{"compound": "titanium zirconium oxide Ti2Zr2O", "space_group": "P4/mmm", "system": "+0.8% biaxial strain in the (110) plane", "method": "MACE-MPA-0 (machine-learned potential)", "energy difference ΔE with respect to the unstrained lattice [meV per atom]": 1.521, "direction-averaged in-plane stress σ_ip (positive for tension) [GPa]": 1.801}
{"compound": "MoTlOCl4", "space_group": "C2", "system": "+3% uniaxial strain along [001], other dimensions held", "method": "r²SCAN50", "magnetization M [μB/atom]": 0.1}
{"compound": "Ca2MnSbO6", "space_group": "C2/m", "method": "HSE", "remark": "not the ground state", "average volume per atom [Å^3/atom]": 12}
{"compound": "FePt6Ni", "space_group": "P4/mmm", "system": "-1% biaxial strain in the (001) plane", "method": "GGA-PBEsol", "remark": "doubtful", "spin polarization near the Fermi level [%]": -23.13}